DFT results

Calculations on Ac3LuO6 (No. 8) with GGA-PBEsol yield a computed energy gap of 3.37 eV.
Calculations on MgIr2In (P4/mmm) with GGA-PBEsol yield a formation energy per atom of -0.20 eV per atom.